Simulation summary

## AlMg₅Ca₆ [C2/m]
HSE06 results
density of electronic states g(E) within roughly 0.4 eV on either side of the Fermi level: 0.584 states/eV per atom

## PdNi7 [P4/mmm], Pt substituting for Ni (site 3 of 4), 14.3% Pt
HSE06 results
density of electronic states g(E) within roughly 0.4 eV on either side of the Fermi level: 0.398 states/eV per atom
spin polarization near the Fermi level: -45.19 %
cell spin magnetic moment: 6.301 μB
maximum local spin moment: 1.216 μB

## V3Ag2SbS6 [P31m], Cl substituting for S (3-fold site), 1 in 18
r2SCAN-L results
density of electronic states g(E) within roughly 0.4 eV on either side of the Fermi level: 0.557 states/eV per atom

## Sc₈C₃O [R3̄m]
vdW-DF results
density of electronic states g(E) within roughly 0.4 eV on either side of the Fermi level: 0.691 states/eV per atom